Calculated properties

Bi-substituted TiO₂ in the brookite phase (2 Bi replacing Ti, 1 O vacancy, 16-f.u. cell), stress-free P1 structure, lowest-energy arrangement identified
functional: r2SCAN+rVV10
remark: not checked against measurements; the brookite cell's phonons weren't tested
length of the shortest cell axis: 5.202 Å
median of the lattice constants a, b and c: 5.500 Å
length of the longest unit-cell vector: 9.300 Å
V/Z: 33.25 Å3
max. displacement from ideal site: 0.41 Å

anatase TiO2 with 1 Dy for Ti and 1 interstitial H in 8 formula units, lowest arrangement found, stress-free, space group P1
functional: r2SCAN+rVV10
remark: not checked against measurements
length of the shortest cell axis: 3.768 Å
median of the lattice constants a, b and c: 3.801 Å
length of the longest unit-cell vector: 10.090 Å
V/Z: 36.12 Å3
max. displacement from ideal site: 0.80 Å